Simulation summary

compound  space group  system  functional  remark  result  measured
Sc$_2$CsF$_7$  Cmmm, #65  -  r²SCAN  -  a-axis lattice constant 6.512 Å; lattice constant b 11.10 Å; c-axis length 4.116 Å; density ρ 3.973 g/cm³; mean NN distance 2.152 Å; mean nearest-neighbour (NN) distance of scandium for a coordination number of 7 2.093 Å  -
Gd2Ni2Si5Ge  Amm2  -  PBEsol  -  isotropic aggregate V$_P$ 5.526 km s⁻¹; isotropic aggregate V$_S$ 3.098 km s⁻¹; elastic-constant Debye temperature T$_D$ 408.2 K  -
PbFe2I6  C2/m  -  rVV10  without LO-TO splitting  highest optical phonon frequency at Γ 151 1/cm  -
GeSbAs$_2$  Cm, #8  -  r²SCAN  without LO-TO splitting  highest optical phonon frequency at Γ 220 1/cm  -
Fe$_5$As  Cmmm, #65  -  PBEsol  -  electronic density of states near the Fermi level (within about 0.2 eV) 0.863 states/eV per atom; spin polarization near E$_F$ 10.83 %; VRH shear modulus G 81.12 GPa; Hill Young's modulus E$_H$ 212.8 GPa; maximum local spin moment 2.345 μ_B; Poisson's ratio (Hill) 0.312  -
SnCu$_3$  P6$_3$/mmc, #194  (0001)-plane biaxial strain: +2%  HSE06  doubtful  strain energy 6.668 meV atom⁻¹  -
YAu3P  I4mm  -  PET-OMAD-S (machine-learned potential)  -  lowest zone-center optical phonon frequency (negative if imaginary) 56.18 1/cm  -
Rh$_2$WMg  P4/mmm, #123  (100)-plane biaxial strain: +1.5%  PET-OMAD-S (machine-learned potential)  -  lowest zone-center optical phonon frequency (negative if imaginary) 130.4 1/cm  -
Sn$_2$CuTi$_6$  P$\bar{6}$2m, #189  -  BEEF-vdW  -  volume 18 Å³/atom  -
Al$_2$NiPt$_3$Y$_2$  P3m1, #156  -  PBEsol  -  second-order elastic constant C$_{33}$ 172.4 GPa; second-order elastic constant C$_{44}$ 53.29 GPa; Poisson's ratio (Hill) 0.327; isotropic aggregate V$_P$ 4.375 km s⁻¹; isotropic aggregate V$_S$ 2.220 km s⁻¹; elastic-constant Debye temperature T$_D$ 284.0 K  -
AlNi$_5$  Cmmm, #65  -4.5% [001] uniaxial strain  EAM (force field)  -  lowest zone-center optical phonon frequency (negative if imaginary) 178.3 1/cm  -
Ca4PbTe5  I4/mmm  at 0.5 GPa  r²SCAN  -  static dielectric constant 24  -
Zn$_6$S$_2$TeSe$_3$  P1, #1  -0.75% [001] uniaxial strain  r²SCAN  -  longest Te–neighbour distance in the first coordination sphere 2.598 Å; ⟨ε$_⊥$⟩ 0.219 %  -
SnPbSeTe  Amm2, #38  (010)-plane biaxial strain: -1%  rev-vdW-DF2  doubtful: the gap is so narrow that the bands may be crossed or inverted  calculated direct band gap 0.384 eV  -
Ta2Al  I4/mmm  -  RPA@r2SCAN  -  enthalpy of formation -0.1 eV per atom  Ta2Al (P42/mnm): formation enthalpy = -34.2 kJ/mol (298 K, Knudsen effusion mass spectrometry)
Au$_2$MgSrSi$_2$  P$\bar{3}$m1, #164  -  SevenNet-0 (machine-learned potential)  -  volume 21 Å³/atom  -